Simulation summary

Crystal & Symmetry & Case & Theory & Remark & Result \\
\hline
Ta2IrAl3 & P6_3/mmc, #194 & - & HSEsol+SOC & - & mean atomic volume 14.9 Å3/atom \\
In4NSb3 & P3m1, #156 & - & DFT (r2SCAN) & - & mean atomic volume 30.0 Å3/atom \\
CsBeBr2Cl & Cmc2_1, #36 & - & MS2 & doubtful: it includes the strain energy of another functional's geometry & energy of mixing ΔE_mix (reference states: CsBeCl3 and CsBeBr3, both in space group Cmc21) 1.389 meV atom⁻¹ \\
Cu2HgBrCl2I & P1, #1 & ε_biax = +0.8% in the (001) plane & DFT-PBEsol & without LO-TO splitting & highest optical phonon frequency at Γ 246 cm⁻¹ \\